How well do first-principles methods describe Mg2OsH6 (Fm-3m)?

### Lattice constant a
| source | value | notes |
|---|---|---|
| r2SCAN | 6.633 Å | calculated |
| PBEsol | 6.613 Å | calculated |
| experiment | 6.683 Å | K2PtCl6 type, powder, X-ray and neutron diffraction |